Simulation summary

HSE06 predicts that the (1 0 1) Sr3Au2Sn surface (P4/mmm) (10.8 Å thick layer) has a work function of 3.06 eV.

HSEsol predicts that the (0 1 0) Fe4Co surface (Fmmm) (7.9 Å thick layer) has a work function of 4.87 eV.

BEEF-vdW predicts that the (1 1 1) VPd3 surface (Pm-3m) (11.1 Å thick layer) has a work function of 5.00 eV.

r²SCAN gives an I substitutional on Te (next to 3 Ga) in a sheet of In2Ga4Te3S3 (1 out of 9) (remark: doubtful) a work function of 4.09 eV.

r²SCAN predicts that the (0 1 0) SrCa5Zn6 surface (Cmmm) (7.8 Å thick layer) has a work function of 3.15 eV.

HISS predicts that the (0001) Fe6Co surface (R-3m) (11.3 Å thick layer) (remark: doubtful: the cells may be in different spin or electronic states, so their differences needn't come from the stated change) has a work function of 3.96 eV.

HISS predicts that a (10-10) film of YPt2Sn (about 12 Å thick, with Ni for the outermost Pt) has a work function of 3.39 eV.

HSE06 gives the (0 1 0) V5Si surface (Cmmm) (18.3 Å thick layer) a work function of 5.07 eV.

PBEsol gives the (1 1 0) Zr3NbPd2 surface (P4/mmm) (9.5 Å thick layer) a work function of 3.95 eV.

PBEsol gives the (1 1 0) Ir5Co4 surface (I4/mmm) (11.0 Å thick layer) (remark: not the ground state) a work function of 5.29 eV.

r2SCAN+rVV10 predicts that the (1 1 0) MoRh3Al2 surface (P4/mmm) (8.1 Å thick layer) has a work function of 4.77 eV.

r²SCAN predicts that the (10-10) Hf2VN3 surface (P-3m1) (10.8 Å thick layer) (remark: doubtful) has a work function of 3.74 eV.

PBEsol predicts that the (1 1 0) TiNbMnRu surface (F-43m) (4.3 Å thick layer) has a work function of 4.42 eV.

r²SCAN predicts that the (0 0 1) WRh2 surface (I41/amd) (5.7 Å thick layer) has a work function of 4.89 eV.

r²SCAN gives a (001) film of Fe2Ir5Ni2 (about 11 Å thick (on the ordered crystal's own axes)) (remark: not the ground state) a work function of 5.11 eV.

PBEsol predicts that the (3 1 1) PtCu3 surface (Pm-3m) (5.5 Å thick layer) has a work function of 4.88 eV.

TM gives the (100) surface of WRu3 (I4/mmm) (9.5 Å film) a work function of 4.74 eV.

r2SCAN+SOC gives the (1 0 0) Pt8Al surface (I4/mmm) (16.5 Å thick layer) a work function of 5.15 eV.

r²SCAN predicts that the (0 0 1) SrNi2In2 surface (C2/m) (9.6 Å thick layer) has a work function of 4.06 eV.

r²SCAN gives the (1 1 0) Ni8Cu surface (I4/mmm) (15.6 Å thick layer) a work function of 4.87 eV.

mBEEF gives the (1 0 0) CaMnSb2 surface (P4/nmm) (10.7 Å thick layer) (remark: not the ground state; doubtful) a work function of 4.25 eV.

HISS gives the (1 0 0) ZnAl surface (P4/nmm) (9.8 Å thick layer) (remark: doubtful) a work function of 4.15 eV.

r²SCAN gives the (0 0 1) MgPd2As surface (Cmcm) (3.6 Å thick layer) (remark: doubtful) a work function of 4.32 eV.

r²SCAN gives the (1 0 0) MgSnP surface (P4/nmm) (13.1 Å thick layer) a work function of 4.18 eV.

r²SCAN gives the (0 1 0) RhCo4Pt3 surface (C2/m) (5.3 Å thick layer) a work function of 4.78 eV.

PBEsol predicts that the (0 1 0) ordered Cs0.5Rb0.5Au surface (Amm2) (12.3 Å thick layer) (remark: doubtful) has a work function of 2.42 eV.

HSE06 gives the (0 0 1) Sc2O surface (I41/amd) (12.0 Å thick layer) a work function of 3.19 eV.

PBEsol predicts that the (1 0 0) InSn3Bi surface (P21/m) (7.7 Å thick layer) has a work function of 3.81 eV.

r²SCAN gives the (0 0 1) Ti2Ge surface (I4/mmm) (21.4 Å thick layer) a work function of 3.62 eV.

vdW-DF-cx gives the (1 1 0) CaLa3Pt2 surface (Pmc21) (13.0 Å thick layer) a work function of 1.58 eV.

r²SCAN gives the (1 1 0) α-dicobalt silicide surface (7.3 Å thick layer) a work function of 4.65 eV.

OFR2 predicts that the (110) surface of Ir7Rh3 (C2/m) (11.0 Å film) has a work function of 5.27 eV.